With WC, we obtain for Pd2CuSn4 in R-3m a DOS near EF (about ±0.2 eV) of 0.377 states/eV per atom.
Calculations on CaYRu2Si2 in P4mm with GGA-PBEsol yield a DOS near EF (about ±0.2 eV) of 0.603 states/eV per atom, a polycrystalline shear modulus in the Voigt-Reuss-Hill approximation of 55.28 GPa, an E_Hill of 138.5 GPa, a C11 of 213.9 GPa, a C12 of 76.06 GPa and a C13 of 52.22 GPa.
Calculations on YFe₂P₂ in I4/mmm, #139 (using the YRu₂P₂ cell parameters) with GGA-PBEsol yield a DOS near EF (about ±0.2 eV) of 0.703 states/eV per atom.
Calculations on FrNaCuPo₂ in I4̄m2, #119 with HSE06 hybrid DFT yield a DOS near EF (about ±0.2 eV) of 0.445 states/eV per atom.
Calculations on Ti₃Fe₂Zn in P4/mmm, #123 (under 2.5 GPa) with DFT-LDA yield a DOS near EF (about ±0.2 eV) of 0.508 states/eV per atom.
With r2SCAN meta-GGA, we obtain for La3In2Ga in P-3m1 (+0.75% uniaxial strain along [11-20]) a DOS near EF (about ±0.2 eV) of 0.494 states/eV per atom, a strain energy of 0.327 meV per atom and a uniaxial normal stress (compression negative) of 0.445 GPa.
Calculations on HfTiNbN₃ in I4mm, #107 with GGA-PBEsol yield a DOS near EF (about ±0.2 eV) of 0.393 states/eV per atom, a polycrystalline shear modulus in the Voigt-Reuss-Hill approximation of 156.8 GPa, an E_Hill of 397.0 GPa, a C11 of 511.6 GPa, a C12 of 277.7 GPa and a C13 of 118.4 GPa.
With LDA (VWN), we obtain for SrMgAg₂Ga₂ in P3̄m1, #164 a DOS near EF (about ±0.2 eV) of 0.411 states/eV per atom.
With SCAN, we obtain for SnSi₃ in R3m, #160 (using the GeSi₃ cell parameters) a DOS near EF (about ±0.2 eV) of 0.084 states/eV per atom.
Calculations on Ti₄MoWC₄ in Pm, #6 (+0.75% (001) biaxial strain) with GGA-PBEsol yield a DOS near EF (about ±0.2 eV) of 0.416 states/eV per atom, a strain energy of 1.907 meV per atom and a direction-averaged in-plane stress σip (positive for tension) of 3.372 GPa.
Calculations on TaWS₂Se₂ in P3m1, #156 (under biaxial strain of +3% in the (0001) plane, other dimensions fixed) with DFT-LDA yield a DOS near EF (about ±0.2 eV) of 0.464 states/eV per atom.
With HSE06 hybrid DFT, we obtain for MgTiIrPt in I-4m2 a DOS near EF (about ±0.2 eV) of 0.221 states/eV per atom and a Fermi-surface average of vF of 8.092 10⁵ m/s.
Calculations on ScCuCoGa in F4̄3m, #216 with WC yield a DOS near EF (about ±0.2 eV) of 0.743 states/eV per atom and a Fermi-surface average of vF of 3.755 10⁵ m/s.
Calculations on MgZr₃ in I4/mmm, #139 (under biaxial strain of +1.5% in the (001) plane, other dimensions fixed) with DFT-LDA (remark: doubtful: the average over energy may be far from the value at the Fermi level itself, and can even change the other way) yield a DOS near EF (about ±0.2 eV) of 0.883 states/eV per atom.
Calculations on La₄Cu₃Ge in Pmm2, #25 (+0.8% (001) biaxial strain) with GGA-PBEsol yield a DOS near EF (about ±0.2 eV) of 1.123 states/eV per atom, a strain energy of 0.458 meV per atom and a direction-averaged in-plane stress σip (positive for tension) of 0.261 GPa.
Calculations on LiCu₃ in Pmm2, #25 (using the PdCu₃ cell parameters) with rMS-RPBEl yield a DOS near EF (about ±0.2 eV) of 0.309 states/eV per atom.